[rVV10] ZrSnPt₃Se₁₀ [P3m1, trigonal], Bi_Se center (site 7 of 10), sublattice concentration 1/30: ΔE_sub = 0.33 eV
[DFT (PBEsol)] cubic FeV₂O₄, Mn_V center, sublattice concentration 1/8: ΔE_sub = 1.36 eV
[SevenNet-0 (machine-learned potential)] SrRuIr₂Ga₄ [R-3m, rhombohedral], Ba_Sr center, sublattice concentration 1/4: ΔE_sub = 0.31 eV
[GAM] Ba₂Ag₅BiS₆ [C2/m, monoclinic], Se_S center (next to 1 Ag, 3 Ba and 2 Bi), sublattice concentration 1/18 (remark: doubtful: it includes the strain energy of another functional's geometry): ΔE_sub = 0.18 eV
[HSE06+D3(BJ)] Sb₄S₃SeTe₂ [Cm, monoclinic], Bi_Sb center (next to 6 Te), sublattice concentration 1/12: ΔE_sub = -0.22 eV
[r2SCAN meta-GGA] BaZn₂Sb₂ [I4/mmm, tetragonal], S_Sb center, sublattice concentration 1/10: ΔE_sub = -0.80 eV
[DFT (PBEsol)] Sc₃AsS₂ [C2/m, monoclinic], P_As center, sublattice concentration 1/5: ΔE_sub = -0.50 eV
[HSE06 hybrid DFT] TlSe-type InGaTe2 [I4/mcm], Mn substituting for In, 1 in 8 (remark: doubtful: the cell's symmetry or starting geometry may have kept it from a lower structure): ΔE_sub = 0.91 eV
[vdW-DF2] ThPbI₆ [P-31c, trigonal], Cl_I center, sublattice concentration 1/24 (remark: doubtful: it includes the strain energy of another functional's geometry): ΔE_sub = -0.90 eV
[AM05] hexagonal germania, Pt_Ge center, sublattice concentration 1/9 (remark: doubtful: it includes the strain energy of another functional's geometry): ΔE_sub = 6.39 eV
[r2SCAN meta-GGA] NbIr [P4/mmm, tetragonal], Re_Ir center, sublattice concentration 1/16: ΔE_sub = 1.68 eV
[HSE06 hybrid DFT] CdHgZn2S4 [P-42m], Au substituting for Zn, 1 in 8 (remark: doubtful: it includes the strain energy of another functional's geometry): ΔE_sub = 3.15 eV